Simulation summary

| compound | space group | system | functional | remark | result |
|---|---|---|---|---|---|
| hexagonal Na$_{3}$Sb | - | neutral Na monovacancy (V$_{Na}$) (11-fold site), 24-atom cell | LDA | doubtful | net spin magnetization integrated over the cell 0.000 μ_B; largest atomic spin magnetic moment 0.000 μ_B |
| Ta$_{2}$BP | #166 | - | PBE | - | calculated bandgap energy 0.00 eV |
| Tl$_{3}$AsSe$_{2}$S | #8 | neutral Tl monovacancy (V$_{Tl}$) (5-fold site), 28-atom cell | r2SCAN | - | avg. 1NN radial relaxation around the defect (+ outward, − inward) 0.033 Å; largest host-atom relaxation distance 0.265 Å |
| Bi$_{2}$In$_{2}$Ni$_{3}$ | #12 | - | r2SCAN | - | mean atomic volume 19.6 Å^3/atom |
| ordered Ga$_{0.5}$Al$_{0.5}$N | #26 | neutral N monovacancy (V$_{N}$) (site 2 of 2), 32-atom cell, from the pure elements | PW91 | doubtful: it includes the strain energy of another functional's geometry | formation energy 4.49 eV |
| ordered NiGe$_{0.5}$Si$_{0.5}$ | #11 | - | PBEsol | doubtful: it includes the strain energy of another functional's geometry | E$_{form}$ -0.44 eV per atom |
| MgGeN$_{2}$ | #160 | (11$\bar{2}$0) face, 8.0 Å film | LDA | - | electron affinity χ 4.54 eV |
| Co$_{2}$NiS$_{4}$ | #141 | Cr substitutional on Ni (Cr$_{Ni}$), 1 in 4 | SevenNet-l3i5 (machine-learned potential) | - | substitution energy 0.40 eV |
| SnCuO2 | P4mm | sheet, 1 layer | rVV10 | - | mean nearest-neighbour (NN) spacing 2.036 Å; thickness between the outermost atoms 1.574 Å; lattice constant a 3.847 Å |
| AlNaSTe | #25 | Sb substitutional on Te (Sb$_{Te}$), 1 in 8 | PBE | - | calculated highest occupied to lowest unoccupied eigenvalue gap 0.000 eV |
| ZrAlB4 | Pmmm | O substituting for B (site 1 of 2), 1 in 16 | PBE | - | lattice constant a 3.129 Å; lattice parameter b 3.450 Å; c 5.414 Å; ⟨d⟩ from the doped site to its 3 NNs 1.813 Å; ΔV$_{atom}$/V$_{atom}$ 3.041 % |
| CdK$_{4}$As$_{2}$ | #166 | - | PET-OMat-S (machine-learned potential) | - | c$_{44}$ 4.93 GPa; Voigt-Reuss-Hill Poisson ratio ν$_{VRH}$ 0.283; longitudinal sound speed in the polycrystalline material 3.055 km s⁻¹; speed of sound (shear waves, polycrystal) 1.680 km s⁻¹; θ$_{D}$ from the mean sound velocity 163.6 K |